MgRhZn [No. 107], Ag-on-Mg substitution, substitution level 1/9; PBEsol (remark: doubtful); substitutional energy: 0.56 eV
LaScGa2 [No. 123], Li-on-Ga substitution, dopant: Li, 12.5%; r2SCAN; average DOS within approximately ±0.4 eV of the Fermi level: 0.580 states/eV per atom
CsTlZn2Sb2 [No. 164], (11-20) facet, film 9.0 angstroms in thickness; LDA; EA: 2.89 eV
Hf3TiN4Se2 [No. 8]; r2SCAN; crystal density: 9.113 g/cc; mean NN distance: 2.212 angstrom; a: 14.53 angstrom; b-axis lattice constant: 3.575 angstrom; length of lattice vector c: 6.165 angstrom; conventional unit-cell parameter β: 114.8 degrees
Sc5CoGa4 [No. 123], (110) facet, film 9.1 angstroms in thickness; PBEsol; net magnetization: 0.01 μB/atom
Cs2NbBr2I4 [I4/mmm], Ta substituting for Nb, 1 in 4; HSE06 (remark: doubtful: it includes the strain energy of another functional's geometry); substitutional energy: 0.00 eV
Cs2Lu2Bi2S [No. 139], neutral Bi monovacancy, 35-site supercell; PBEsol; average DOS within approximately ±0.4 eV of the Fermi level: 0.195 states/eV per atom
Cs4PtO4 [No. 87], (100) facet, film 8.5 angstroms in thickness; r2SCAN (remark: doubtful: the gap is so narrow that the bands may be crossed or inverted); calculated min. direct gap: 0.111 eV
Ag2ZnSnS3Te [No. 1], I-on-Te substitution, substitution level 1/5; HSE06; substitutional energy: 0.30 eV
Sc3C [No. 166], neutral C monovacancy, 36-site supercell; HISS; average DOS within approximately ±0.4 eV of the Fermi level: 0.826 states/eV per atom
cubic antiperovskite Ca3GeO, Sc-on-Ca substitution, substitution level 1/24; HSE06 (remark: doubtful); net μ_spin per cell: 1 Bohr magnetons; largest local magnetic moment (spin contribution): 0.302 Bohr magnetons
Ni3AuSn6 [No. 166], (11-20) facet, film 6.4 angstroms in thickness; r²SCAN+rVV10; calculated band gap: 0.00 eV
Ni6In2SnSb [No. 187], Pt-on-Ni substitution (next to 2 In, 6 Ni and 3 Sb), substitution level 1/24; mBEEF (remark: doubtful: it includes the strain energy of another functional's geometry); substitutional energy: 0.27 eV
PbMn2Br6, I-on-Br substitution (next to 3 Mn) in a sheet, substitution level 1/18; BEEF-vdW; ionization potential (IP): 6.46 eV
Sn4Cd3HgSe8 [No. 160]; rev-vdW-DF2; volume: 30.5 Å3/atom
Ga6Al2NP7 [No. 160], Se-on-P substitution (site 3 of 7), substitution level 1/21; r2SCAN; a: 3.805 angstrom; length of lattice vector c: 74.48 angstrom; doped-site bond distance d_avg, averaged over the 4 nearest neighbours: 2.515 angstrom; relative variation of the volume per atom: 1.265 %